Computed values

At the GAM level, CdMnHf2C [P4/mmm, tetragonal] (remark: doubtful: a missing or small moment may come from starting with too little spin, or none) shows a V/N of 15.8 Å³ per atom.

At the DFT (PBEsol) level, Co2CuPtPd2Si6 [Pm] (remark: doubtful: the cells may differ in a second way, such as a distortion that only some of them made, so their differences needn't come from the stated change) shows a V/N of 14.1 Å³ per atom.

At the vdW-DF2 level, Zr3GeAs [Cmcm] shows a V/N of 22.9 Å³ per atom.

According to r2SCAN meta-GGA, Mg2HgS2Te [P3m1, trigonal] (uniaxially strained by -0.5% along [0001]) has a V/N of 26.8 Å³ per atom.